Formula; Symmetry; Case; Method; Result; observed
Mn₂Th; Fd3̄m; -; r²SCAN, by a search for non-collinear orders; net moment μ_net with unconstrained spin directions 0.00 μB per formula unit; -
ferruccite (NaBF4); Cmcm; -; PBE; "G 10.9 GPa; Young's modulus of elasticity 28 GPa"; -
CaCu5-type Ni₅La; -; -; PBEsol; "mass density 8.75 g/cc; density of states at the Fermi energy 0.92 per eV per atom"; density = 8.3 g/cm³ (298 K, as-cast)
Fe4Ga; R-3m; -; r2SCAN; volume 12.1 Å³ per atom; -
CuBa₂LiF₆; Fm3̄m; -; r2SCAN; "mass density 5.62 g/cc; E_compound − E_competing phases 142 meV per atom; energy of cohesion 4.78 eV/atom"; -
RbGeSb; P6₃mc; spin polarization neglected; r²SCAN+rVV10; formation energy from the elements -0.32 eV/atom; -
VTi₂O₆; P4₂/mnm; -; PBE; total magnetic moment per atom 0.11 μB/atom; -
Au₃KTe₂; C2/m; -; r2SCAN; total magnetic moment per atom 0.00 μB/atom; -
TlPtY₂; Fm3̄m; -; r2SCAN; "mass density 10.02 g/cc; E_compound − E_competing phases 134 meV per atom; energy of cohesion 4.79 eV/atom; density of states at the Fermi energy 0.60 per eV per atom"; -
KBS2O8; P-4; -; r2SCAN; "mass density 2.49 g/cc; E_compound − E_competing phases 88 meV per atom; energy of cohesion 4.66 eV/atom"; -
Pb₃SrS₄; Pm3̄m; -; r²SCAN with spin-orbit coupling; "spin-orbit split-off energy ΔSO (r2SCAN) 0.008 eV; valence-band-edge spin splitting calculated with r²SCAN 0.000 meV; valence-band-edge Rashba constant calculated with r²SCAN 0.00 eV Å; CB-edge spin splitting Δc from r2SCAN 0.000 meV; αR (CBM, r2SCAN) 0.00 eV Å"; -
Mn₄NBr₅; P3̄m1; -; r²SCAN+U+rVV10; "mass density 4.70 g/cc; E_compound − E_competing phases 87 meV per atom"; -
B2 OsTi; Pm3̄m; -; r2SCAN; bulk modulus B0 264 GPa; -
HgBaO₂; R3̄m; -; r2SCAN; "mass density 6.44 g/cc; E_compound − E_competing phases -171 meV per atom; energy of cohesion 3.82 eV/atom"; -
AlFe₄V₂Si; R3̄m; -; r2SCAN; formation energy from the elements -0.29 eV/atom; -
BeEuSi; I4₁md; -; r2SCAN; total magnetic moment per atom 2.38 μB/atom; -